First-principles data

According to r2SCAN with semicore states, an O atom (bonded to 3 In and 1 Ga at 1.90 to 2.36 Å) in amorphous InGaZnO<sub>4</sub> cooled from the melt at 270 K/ps (defect-free, quenched sample 3) (remark: such values missed their lab check; a learned potential made the glass) has a quadrupole coupling C_Q of ¹⁷O of -2.87 MHz.